First-principles data

Calculations on a BrGa$_{3}$Li$_{4}$O$_{12}$Si$_{3}$(110) slab (No. 218) (top layer Li$_{2}$Br, then O and, on the other side, top layer O, then GaSiO) with r2SCAN yield an average surface energy of 1.20 J/m² and a mean direction-averaged surface stress (tensile positive) of -0.6 N/m.
Calculations on a Mg$_{4}$Mn$_{6}$O$_{15}$Rb(310) slab (No. 229) (top layer Mn (out of Mn$_{2}$O$_{2}$), then 2 O, O, RbMg$_{2}$O, O, 2 O, Mn$_{2}$O$_{2}$ and O and, on the other side, top layer MnO$_{2}$ (out of Mn$_{2}$O$_{2}$), then O) with r2SCAN yield an average surface energy of 1.15 J/m² and a mean direction-averaged surface stress (tensile positive) of 1.6 N/m.
Calculations on an AgBHg$_{2}$S$_{4}$(100) slab (No. 31) (top layer S, then Hg and, on the other side, top layer AgBS$_{2}$, then S) with r2SCAN yield an average surface energy of 0.21 J/m² and a mean direction-averaged surface stress (tensile positive) of 0.3 N/m.
With r2SCAN, we obtain for a tetragonal SiU$_{3}$(110) slab (top layer 4 U, then U and, on the other side, top layer U, then 2 Si) an average surface energy of 1.60 J/m² and a mean direction-averaged surface stress (tensile positive) of 1.5 N/m.
Calculations on an InZr(001) slab (No. 123) (top layer In, then Zr and, on the other side, top layer Zr, then In) with r2SCAN yield an average surface energy of 1.85 J/m² and a mean direction-averaged surface stress (tensile positive) of 1.1 N/m.
With r2SCAN, we obtain for an AuCuSc$_{2}$(100) slab (No. 225) (top layer CuAu, then 2 Sc and, on the other side, top layer 2 Sc, then CuAu) an average surface energy of 1.67 J/m² and a mean direction-averaged surface stress (tensile positive) of 0.9 N/m.
With r2SCAN, we obtain for a Mg$_{2}$S$_{3}$Zn(33$\bar{1}$) slab (No. 9) (top layer Mg2S3Zn, then Mg2S3Zn) an average surface energy of 0.63 J/m², a height of occupied surface states above the valence-band maximum (VBM) of 0.12 eV and a mean direction-averaged surface stress (tensile positive) of 0.1 N/m.
With r2SCAN+rVV10, we obtain for the (0001) surface of SrBi2SnS6 (R3) (ending in Bi over 3 S and, on the other side, ending in Sn over 3 S) an average surface energy of 0.52 J/m² and a mean direction-averaged surface stress (tensile positive) of 0.2 N/m.